[r2SCAN+rVV10] BaISn (space group R3̄m, rhombohedral): density = 5.01 g/cm³, energy above competing phases = 81 meV/atom, states at Fermi level = 0.03 per eV per atom
[DFT (PBEsol)] AuKPo (space group Pmma, orthorhombic): density = 6.82 g/cm³
[Boltzmann equation in PET-OMat, on a structure that the potential relaxed and DFT didn't] BrHfN₂Sm (space group P3m1, trigonal), temperature: 300: share of the lattice thermal conductivity that is tunnelling between modes at 300 K by the Boltzmann equation in a learned potential = 1 %, share of the heat-carrying phonons' scattering that is by four-phonon collisions at 300 K by the Boltzmann equation in a learned potential = 8 %, free path beyond which half of the heat is carried at 300 K by the Boltzmann equation in a learned potential = 26.6 nm
[r2SCAN meta-GGA] F₆GeHg₂ (space group P1̄, triclinic): mass of the electrons' large polaron = 3.386 mₑ, Fröhlich coupling α of the electrons = 5.19, binding of the electrons' large polaron = 162.8 meV, Fröhlich coupling α of the holes = 8.00, mean energy of the longitudinal polar phonons = 30 meV, electronic permittivity behind the polarons = 2.84